Computed values

With transition-state theory with Eckart tunneling on PBE0-D3(BJ)//ωB97X-D3(BJ), we obtain for the gas-phase reaction SiCl3(CH2CH2CH3) + HOSiH2OSiH2OH → SiCl2(CH2CH2CH3)(OSiH2OSiH2OH) + HCl (second reactant: a molecular model of a pair of neighbouring silanols; surface modeled: silica) (remark: not checked against measurements; a proton relay through the neighboring OH wasn't searched, and can be far lower; part of the path wasn't followed, so the barrier may be higher) a log₁₀ of the rate coefficient in cm³ molecule⁻¹ s⁻¹ at 100 °C in the high-pressure limit of -24.0, a log₁₀ of the rate coefficient in cm³ molecule⁻¹ s⁻¹ at 200 °C in the high-pressure limit of -22.5, a log₁₀ of the rate coefficient in cm³ molecule⁻¹ s⁻¹ at 300 °C in the high-pressure limit of -21.5 and a log₁₀ of the rate coefficient in cm³ molecule⁻¹ s⁻¹ at 400 °C in the high-pressure limit of -20.7. With ωB97M-V//ωB97X-D3(BJ), we obtain for the gas-phase dissociative electron attachment e⁻ + tBuI → tBu + I⁻ (parent molecule: tert-butyl iodide) (remark: not checked against measurements) a 0 K thermochemical limit for the reaction of -0.71 eV. Calculations on the Si vacancy on Si-terminated fluorite CoSi2(311) (unreconstructed, termination with the lowest surface energy) with RPBE + transition-state theory with r²SCAN vibrations (remark: the same calculation in r2SCAN missed its lab check on pure metals' adatoms; the vibrations may not be converged with the k-points; a lower path may exist; this ideal face wouldn't be stable in equilibrium) yield a log10 D of the defect itself, not weighted by its concentration, in cm²/s at 300 °C across [0-11] of -11.2, a log10 [δ_sD_s (cm³/s)] across [0-11], 100 °C, stoichiometric compound of -28.2, a log10 [δ_sD_s (cm³/s)] across [0-11], 300 °C, stoichiometric compound of -21.8 and a log10 [δ_sD_s (cm³/s)] across [0-11], 400 °C, stoichiometric compound of -20.0. With r²SCAN+rVV10//rev-vdW-DF2, we obtain for the reaction Ni(Me-amd)* → Ni* + Me-amd* on Si-terminated NiSi2(111) (Me-amd: N,N'-dimethylacetamidinate) (remark: the same calculation in rev-vdW-DF2 missed its lab check; a much lower path may exist) an activation energy from the adsorbed reactant of 1.33 eV. With transition-state theory on HSE06-D3(BJ)//r²SCAN+rVV10, we obtain for the reaction O-H* + TaCl5 → O-TaCl4* + HCl on amorphous SiO2 with 4.1 OH per nm² (1.45 nm² cell, gas at 10 Pa) (remark: r2SCAN+rVV10 missed its lab check on sticking probabilities; a lower path may exist; one patch of a glass that a learned potential made; the saddle may be that of another motion; the slab has a lower form) an activation energy of the reaction from the adsorbed state, from the local Arrhenius slope at 250 °C of 0.73 eV, a log10 of the first-order rate constant for reaction of the adsorbed species, in s⁻¹, at 250 °C of 8.1, a log10 of the reverse rate constant in s⁻¹ at 250 °C of 7.0 and a lg of the reactive collision probability at the surface at 250 °C of 0.0. Calculations on the boron interstitial (B_i) in fluorite CaF2 with r²SCAN yield a shortest B–F separation, defect charge +3 of 1.39 Å, a shortest B–F separation, defect charge +1 of 1.46 Å, a shortest B–F separation, defect charge 0 of 1.45 Å, a shortest B–F separation, defect charge -1 of 1.47 Å and a shortest B–Ca separation, defect charge -3 of 2.31 Å. Calculations on the reaction OH(surface) + HF(g) → F(surface) + H2O(g) on amorphous HfO2 with 6.7 F per nm² put in place of OH, relative to a starting surface with 6.7 OH per nm² (1.20 nm^2 surface supercell) with RPA@PBEsol//r²SCAN+rVV10 (remark: not checked against measurements; a rebuilt layer, which a real surface needn't reach; one patch of a glass that a learned potential made) yield a mean energy change of the reaction on going from zero to this coverage of -0.34 eV. Calculations on perovskite SrTiO3 ((111) film at +2% biaxial strain, space group Cc) with r²SCAN+rVV10 (remark: not checked against measurements; functionals give different space groups) yield a strain energy with respect to the stress-free structure of 48.2 meV per formula unit and a ⟨σ∥⟩ (tension positive) of 6.3 GPa. With HISS + one-dimensional multiphonon theory with HSE06 coupling, we obtain for a vacancy of N next to interstitial H in wurtzite GaN [P63mc] (net spin 1 μB at charge +1 and 0 μB at charge 0) (remark: one charge is never the lowest (negative U); near or past the s-wave limit, so it only shows fast capture; such values missed their lab check badly, and real capture can be far faster) a direct nonradiative multiphonon electron capture cross section at room temperature, initial charge state +1 of 3.9e-13 cm². With scalar-relativistic r²SCAN, we obtain for a two-atom system of uncharged H and Cr in free space (lowest-energy electronic solution found, interaction potential in units of the bare nucleus–nucleus Coulomb energy) (remark: not checked against measurements) a screening function at an interatomic distance of 0.25 Å of 0.280, a screening function at an interatomic distance of 0.3 Å of 0.226, a screening function at an interatomic distance of 0.35 Å of 0.182, a screening function at an interatomic distance of 0.4 Å of 0.146, a screening function at an interatomic distance of 0.45 Å of 0.118 and a screening function at an interatomic distance of 0.5 Å of 0.0955. Calculations on silicon substituting for gallium next to lithium substituting for zinc (Si_Ga–Li_Zn) in InGaZnO4 [#10] (Ga and Zn ordered in rows, charge +1, spin 1/2, about C1 symmetry, nucleus: In with 6 O at 2.15 to 2.25 Å, 3.11 Å from the atom with the most spin) with PBEsol on HSE06 geometries yield a ¹¹⁵In nuclear quadrupole coupling constant of 196 MHz and a spin-up minus spin-down electron count in the atom's Voronoi cell of -0.002 electrons. With rev-vdW-DF2, we obtain for SiF adsorbed on Si-terminated NbSi2(10-12) a nearest-neighbor distance from adsorbate Si to surface Si of 2.40 Å, a minimum bond length from adsorbed-species silicon to surface niobium of 2.67 Å and an intramolecular F–Si bond length of the adsorbed species of 1.62 Å. With r²SCAN+rVV10, we obtain for the reaction Ru(cymene)(chd) → Ru(cymene)* + chd* (Ru(cymene)(chd) = (1,3-cyclohexadiene)(p-cymene)ruthenium) at a full inhibitor layer of acetic acid (bound by AcOH → C2H3O2* + ½ H2; 7.6 per nm²) on bare Ru(0001) (1.57 nm² cell) (remark: not checked against measurements; a surface atom is drawn up, over an unknown barrier; from a constrained structure, not a true saddle; the inhibitors move aside, over an unknown barrier) a TS energy relative to separated reactants of 6.63 eV, an activation barrier from the adsorbed state of 7.21 eV and a transition-state destabilization by the inhibitor (positive if raised), inhibited minus uninhibited surface at their respective best sites of 9.44 eV. Calculations on the gas-phase protolysis WH2Cp2 + HCOOH → WH2(HCOO)Cp + CpH with ωB97X-D3(BJ) yield a r(W–C) of the reacting bond in the first reactant of 2.22 Å, a first-reactant Mayer bond order for the W–C bond that undergoes reaction of 2.46, a Hirshfeld partial charge on the W atom of the first reactant of 0.17 e, a reacting H-O bond distance in reactant 2 of 0.97 Å and a Mayer bond order in reactant 2 of the H–O bond involved in the reaction of 0.95. With rev-vdW-DF2, we obtain for the reaction Ni(CH2CHCH2)(Cp)* → Ni(cyclo[CCHCHCHCH])(CH2CHCH2)* + H* on Al/Ni-terminated NiAl(110) precovered with 12.8 Al per nm² (cell cross-section 0.94 nm^2) (remark: this method puts whole depositions too far uphill; the surface itself rearranges; an adsorbed state may be short-lived) a surface reaction energy ΔE, each adsorbate in its own cell of -1.17 eV. With r²SCAN+rVV10, we obtain for α-PbO2-type TiO2 with 1 Ge for Ti in 8 formula units (stress-free, space group C2) (remark: not checked against measurements; the α-PbO2-type cell's phonons weren't tested) a lattice constant along the shortest axis of 4.514 Å, a middle lattice parameter of 4.871 Å, a length of the longest cell axis of 5.468 Å, a V/Z of 30.06 Å³ and a maximum atomic displacement from ideal positions of 0.08 Å. With r²SCAN, we obtain for monoclinic (P21/c) Hf0.5Zr0.5O2 with Al on 12.5% and Ti on 6.25% of cation sites and compensating vacancies on 3.12% of O sites (σ = 0, single SQS configuration, Hf13Zr13Al4Ti2O62) (remark: not checked against measurements) a one third of the trace of the optical dielectric tensor of 4.58. With rev-vdW-DF2, we obtain for Al/Rh-terminated RhAl(110) with adsorbed AlH(CH3)2Cl (remark: this method missed its lab check; a bond is so stretched that an adsorbate may be little more than its pieces; some starts fell apart, so it may be short-lived) an E_f (vs. Al(s), CH4(g), HCl(g), H2(g)) of -1.96 eV. In experiments on Ti (hcp, P63/mmc), the work function is 4.33 eV. With LDA on rescaled PBEsol geometries, we obtain for the (01-16) facet of Ti [#194] (non-reconstructed, misoriented from the (0001) plane) (remark: not checked against measurements) a vacuum work function of 4.10 eV. With GGA-PBEsol, we obtain for wurtzite GaN co-doped with Ca (8.33% of cation sites) and Si (8.33% of cation sites) ((0001) film, +2% biaxial strain, one Ga40Ca4Si4N48 SQS) (remark: the same calculation in r2SCAN+rVV10 missed its lab check) a high-frequency dielectric constant perpendicular to the c axis of 6.04 and an ε∞ (E ∥ c) of 6.09. With ωB97M-V//ωB97X-D3(BJ), we obtain for the gas-phase dissociative ionization e⁻ + In(CH2Ph)Cl2 → In(CH2Ph)Cl + Cl⁺ + 2 e⁻ (remark: not checked against measurements) a 0 K thermochemical limit for the reaction of 16.81 eV. With PBEsol + transition-state theory with r²SCAN vibrations, we obtain for a self-adatom on bcc Mo(111) (ideal bulk-truncated surface) (remark: the same calculation in r2SCAN missed its lab check; this ideal face wouldn't be stable in equilibrium) a log₁₀(Dd / cm² s⁻¹) at 300 °C of -19.4. With r²SCAN+rVV10, we obtain for bilayer α-In2Se3 (tetrahedral sides facing away from each other) sliding from AbBcA BaCcB to AbBcA CbAaC stacking (P = 1 GPa along the layer normal, ABC notation starting at the bottom, uppercase for anion sites) (remark: not checked against measurements) a magnitude of the electrostatic potential step across a lone α-In2Se3 layer on this lattice of 1.364 V, a monolayer 2D elastic constant C11 of 75.8 N/m and a monolayer 2D elastic constant C12 of 30.2 N/m. With r²SCAN-D4//ωB97X-D3(BJ), we obtain for the dipolar dissociation (DD) channel e⁻ + BaH2 → H⁻ + [BaH]⁺ + e⁻ (gas phase) (remark: not checked against measurements) a 0 K thermochemical limit for the reaction of 6.46 eV. Calculations on the gas-phase dissociative ionization e⁻ + CoI(CO)2 → CoI(CO)⁺ + CO + 2 e⁻ with PBE0-D3(BJ)//ωB97X-D3(BJ) (remark: not checked against measurements; a ground state's spin is unsure) yield a 0 K thermochemical limit for the reaction of 9.49 eV. Calculations on C migration by the interstitial mechanism in CuAl2 [I4/mcm] (in the slowest direction, within the (001) plane) with PBEsol + harmonic transition-state theory on rescaled r²SCAN geometries and vibrations (remark: not checked against measurements) yield a log10 of the diffusion coefficient in m²/s at 100 °C of -30.9, a log10 of the diffusion coefficient in m²/s at 400 °C of -19.6, a log10 of the diffusion coefficient in m²/s at 800 °C of -14.4, an Arrhenius activation energy Ea of diffusion at 400 °C of 1.87 eV and a base-10 logarithm of the Arrhenius prefactor for diffusion in m²/s at 400 °C of -5.6. With DFT-LDA, we obtain for polar orthorhombic (Pca21) HfO2 with Ti on 12.5% of the cation sites ((001) film at -2% biaxial strain, one quasi-random Hf28Ti4O64 cell, single domain, axis 1 the long one and 3 along the polarization as counted from fluorite) (remark: not checked against measurements) an elastic modulus C44 of 95 GPa, an elastic modulus C55 of 108 GPa and an elastic modulus C66 of 158 GPa. With B2GP-PLYP-D3(BJ)//ωB97X-D3(BJ), we obtain for gaseous ZrMeF (name: fluoro(methyl)zirconium) (remark: the singlet is spin-contaminated, so the true gap may differ much; a ground state's spin is unsure) a singlet–triplet electronic energy gap (ES − ET) of 0.08 eV. Calculations on the reactant complex of the gas-phase protolysis TiBr4 + CH3CH(CH3)OH → Ti(CH3CH(CH3)O)Br3 + HBr (singlet) with ωB97X-D3(BJ) yield an interatomic distance R(Ti-Br) for the bond cleaved during the reaction of 2.38 Å, a Ti–Br Mayer BO (bond cleaved in the reaction) of 1.05, an interatomic distance R(H-O) for the bond cleaved during the reaction of 0.97 Å, a H–O Mayer BO (bond cleaved in the reaction) of 0.93, a r(Ti–O) for the bond made in the reaction of 2.17 Å and a titanium-oxygen bond order from Mayer analysis for the bond that the reaction forms of 0.33. With transition-state theory on r²SCAN-D4//PBE0-D3(BJ), we obtain for the gas-phase reaction TeH(OH) → Te + H2O (remark: not checked against measurements; the products need a change of spin) a log10(k∞/s⁻¹) at 200 °C of -4.7, a log10(k∞/s⁻¹) at 300 °C of -1.6 and a log10(k∞/s⁻¹) at 400 °C of 0.6. With HSE, we obtain for the hydrogen interstitial next to carbon substituting for nitrogen (H_i–C_N) in AlN (charge -1, spin 1/2, about Cs symmetry, nucleus: Al with 4 N at 1.90 to 1.93 Å and 1 H at 2.10 Å, 2.1 Å from the atom with the most spin, mean of 2 alike) (remark: this charge is never the stable one) an aluminum-27 nuclear quadrupole coupling eQV_zz/h of 2.62 MHz, a quadrupole asymmetry parameter of 0.83, a spin-up minus spin-down electron count in the atom's Voronoi cell of 0.017 electrons, an integrated s spin density inside the atomic PAW sphere of -0.001 electrons, a l = 1 component of the spin population in the atom's PAW sphere of 0.004 electrons and a d contribution to the site's PAW-sphere spin magnetisation of 0.008 electrons. Calculations on monoclinic (P21/c) ZrO2 with Sr on 3.12% of the cation sites and Ta on 6.25% of the cation sites (stress-free, one quasi-random Zr29Ta2SrO64 cell) with r²SCAN+rVV10 (remark: not checked against measurements) yield a one third of the trace of the optical dielectric tensor of 4.91.